Calculated properties

compound & space group & system & theory & result \\
\hline
KF & Fm-3m & -1.6% biaxial strain in the (111) plane & DFT-PBEsol & lowest optical phonon at the zone centre (negative if imaginary) 190.0 cm⁻¹ \\
Mn₃FeAl₄ & P4/mmm, no. 123 & (110) in-plane biaxial strain of -1.5% & DFT-PBEsol & lowest optical phonon at the zone centre (negative if imaginary) 127.7 cm⁻¹ \\
NaTaOCl₄ & C2, no. 5 & - & HSE06+D3(BJ) & lowest optical phonon at the zone centre (negative if imaginary) 13.94 cm⁻¹ \\
LaLi₅F₈ & I4̄m2, no. 119 & - & DFT (r2SCAN) & lowest optical phonon at the zone centre (negative if imaginary) -46.36 cm⁻¹ \\
ordered BeSe₀.₅Te₀.₅ & I4̄2d, no. 122 & - & DFT (r2SCAN) & lowest optical phonon at the zone centre (negative if imaginary) 117.1 cm⁻¹; mean electronic relative permittivity 6.320; long-wavelength refractive index (mean over directions) 2.514; birefringence (extraordinary less ordinary index) 0.004 \\
PbSi₂CGe₂ & Imm2, no. 44 & - & DFT (r2SCAN) & lowest optical phonon at the zone centre (negative if imaginary) 47.94 cm⁻¹ \\
CsAgBr₂ & R3̄m, no. 166 & - & PBEsol+D3(BJ) & lowest optical phonon at the zone centre (negative if imaginary) 57.91 cm⁻¹ \\
chalcopyrite magnesium silicon arsenide & I4̄2d, no. 122 & (001) in-plane biaxial strain of -1.5% & SevenNet-l3i5+D3(BJ) (machine-learned potential) & lowest optical phonon at the zone centre (negative if imaginary) 61.44 cm⁻¹ \\